Calculated properties

Within DFT-r2SCAN, Cu5AuSn2 (space group Amm2) is found to have a distance from tin to the furthest atom in its first coordination sphere of 2.997 Å.